DFT results

r2SCAN predicts that Ti2FeNi (Fm-3m) has a Ti 3d PDOS at EF (states/eV/Ti atom) of 1.11, a Fe 3d PDOS at EF (states/eV/Fe atom) of 0.52 and a Ni 3d PDOS at EF (states/eV/Ni atom) of 1.19. HSE06 predicts that Fr2K2OI2 (I4/mmm) has a calculated direct band gap of 2.36 eV, a calculated band gap in the presence of spin-orbit coupling of 2.34 eV and a calculated min. direct gap (incl. SOC) of 2.34 eV. r2SCAN gives the nickel palladium silicide Ni7PdSi8 (P-1) a heat of formation of -0.5 eV atom⁻¹. r2SCAN+rVV10 gives K5Te3 (I4/m) an electron occupation of the 3p subshell per potassium atom of 6.0, an occupied K 3p band center relative to the valence band maximum of -13.85 eV, an electron occupation of the 5s subshell per tellurium atom of 1.8, an occupied Te 5s band center relative to the valence band maximum of -9.28 eV, an electron occupation of the 5p subshell per tellurium atom of 5.2 and an occupied Te 5p band center relative to the valence band maximum of -0.82 eV. r2SCAN+rVV10 predicts that the potassium silver thorium chloride KAgThCl6 (P-31c) has an absolute value of the nuclear quadrupole coupling constant of chlorine of 6.88 MHz and a highest-frequency Cl NQR line of 3.45 MHz. r2SCAN+rVV10 gives C9H7NaO7 (P-1) an electron band mass of 12.00 m0. r2SCAN gives HfZrPt4Al2 (P-6m2) a calculated band gap in the presence of spin-orbit coupling of 0.00 eV. r2SCAN+rVV10 shifted to the HSE06 gap gives Sr4As2O (I4/mmm) a calculated absorption onset relative to the band gap of 0.09 eV, an absorption threshold for vertical transitions at α = 10 μm⁻¹ of 2.63 eV, an α_dir(589 nm) of 3.8 per μm and an ideal PCE at 0.5 μm absorber thickness (direct transitions only) of 22.9 %. r2SCAN gives the lithium cerium plutonium sulfide LiCePu2S4 (P2/m) a heat of formation of -2.1 eV atom⁻¹. r2SCAN gives the rhodium platinum antimonide RhPt12Sb3 (P4/mmm) a density of states at the Fermi level with spin-orbit coupling of 0.72 per eV per atom. r2SCAN predicts that intermetallic Ti5Au2Al (I4/mmm) has a main component Vzz of the EFG tensor at Al of 0.15 ×10²¹ V/m², an asymmetry parameter η of the Al EFG tensor of 0.00, an absolute value of the nuclear quadrupole coupling constant of aluminum of 0.535 MHz and a highest-frequency Al NQR line of 0.161 MHz. r2SCAN gives the cobalt ruthenium zinc nitride Co2RuZnN (P4/mmm) a spectral width of the indefinite-permittivity range of 0.00 eV and a mean imaginary part of the interband dielectric function from 800 to 2500 nm of 42. r2SCAN+U gives FeSn2F6 (P21/c) an electron effective mass along b of 1.0 m0, an electron m* at 4° relative to the a axis of 1.1 m0 and an effective electron mass at 4° to the ab-plane normal of 2.4 m0. r2SCAN predicts that intermetallic Sc6FeIn2 (P-62m) (remark: metallic, and in good metals electrons carry most of the heat) has a ratio of bulk to shear moduli (K/G) of 1.91, a longitudinal sound velocity of 5.04 km s⁻¹, a shear wave velocity of 2.80 km s⁻¹, an average sound velocity of 3.12 km s⁻¹, a Debye temperature TD of 329 K and a κph,min of 0.74 W/m·K. HSE06 predicts that Ag2AsHSe4 (P1) has a calculated band gap of 1.4 eV. r2SCAN gives the chromium tin selenide CrSnSe3 (R-3) a magnitude of the Cr spin magnetic moment with spin-orbit coupling of 2.79 μ_B and a net spin moment with SOC of 2.42 μB per formula unit.